Computed values

[r2SCAN+rVV10] MnSb4Se7 [C2/m], neutral missing Sb atom (v(Sb)) (6-fold site), 36-atom cell (remark: not the ground state; doubtful: the moment doesn't fit the electron count, so bands are partly filled on this k-mesh): total spin magnetic moment of the cell = 12.5 μ_B, maximum site-projected spin moment = 4.205 μ_B
[r2SCAN meta-GGA] Fr3LuF6 [I4/m], neutral missing Fr atom (v(Fr)) (8-fold site), 30-atom cell: total spin magnetic moment of the cell = 1 μ_B, maximum site-projected spin moment = 0.153 μ_B
[DFT-LDA] SnC2O4 [C2/c], As incorporated on the Sn sublattice (As(Sn)), 1 in 6: total spin magnetic moment of the cell = 1 μ_B, maximum site-projected spin moment = 0.143 μ_B
[HSE06+D3(BJ)] In3GaSe2S2 [P3m1], Sn incorporated on the In sublattice (Sn(In)) (site 4 of 6), 1 in 18 (remark: doubtful): total spin magnetic moment of the cell = 1 μ_B
[DFT-LDA] Mg2Zn6S7Se [Cm], neutral missing Mg atom (v(Mg)) (site 2 of 2), 32-atom cell (remark: doubtful: the moment doesn't fit the electron count, so bands are partly filled on this k-mesh): total spin magnetic moment of the cell = 1.723 μ_B, maximum site-projected spin moment = 0.483 μ_B
[SCAN+rVV10] Mn2Pd4InSn [R-3m], neutral missing In atom (v(In)), 32-atom cell (remark: doubtful): total spin magnetic moment of the cell = 35.06 μ_B
[DFT (PBEsol)] NbCo4Cu [F-43m], neutral missing Cu atom (v(Cu)), 24-atom cell (remark: doubtful): total spin magnetic moment of the cell = 11.6 μ_B
[DFT (PBEsol)] Mo3RuN4 [P-6m2], Mn substituting for Mo (site 4 of 4), 5.56% Mn (remark: doubtful): total spin magnetic moment of the cell = 2.673 μ_B
[r2SCAN meta-GGA] In4P3As [Pm], Fe incorporated on the In sublattice (Fe(In)) (site 1 of 8), 1 in 16: total spin magnetic moment of the cell = 5 μ_B, maximum site-projected spin moment = 3.627 μ_B
[DFT-LDA] SrB2F8 [C2/m], Si incorporated on the B sublattice (Si(B)), 1 in 8: total spin magnetic moment of the cell = 1 μ_B, maximum site-projected spin moment = 0.583 μ_B
[DFT-LDA] chalcopyrite CuGaS2, Ta incorporated on the Ga sublattice (Ta(Ga)), 1 in 8 (remark: doubtful: the moment doesn't fit the electron count, so bands are partly filled on this k-mesh): total spin magnetic moment of the cell = 1.192 μ_B, maximum site-projected spin moment = 0.620 μ_B
[HSE06 hybrid DFT] MgAl2Se4 [P-42m], neutral antisite Al on the Mg sublattice (Al(Mg)), 28-atom cell (remark: doubtful): total spin magnetic moment of the cell = 0.500 μ_B, maximum site-projected spin moment = 0.010 μ_B
[r2SCAN meta-GGA] In2Ga6N7As [P3m1], neutral missing N atom (v(N)) (site 4 of 7), 48-atom cell (remark: doubtful): total spin magnetic moment of the cell = 0.115 μ_B, maximum site-projected spin moment = 0.011 μ_B
[r2SCAN meta-GGA] HfZr3O8 [Cm], neutral missing Zr atom (v(Zr)) (site 3 of 3), 36-atom cell (remark: doubtful): total spin magnetic moment of the cell = 4 μ_B, maximum site-projected spin moment = 0.910 μ_B
[HSE06 hybrid DFT] MnRh2S4 [I41/amd], Pd incorporated on the Rh sublattice (Pd(Rh)), 1 in 8 (remark: doubtful): total spin magnetic moment of the cell = 0.000 μ_B, maximum site-projected spin moment = 4.380 μ_B
[DFT (PBEsol)] hexagonal WSi2 [P6222], Er substituting for W, 1 in 9 (remark: doubtful): total spin magnetic moment of the cell = 2.491 μ_B, maximum site-projected spin moment = 2.571 μ_B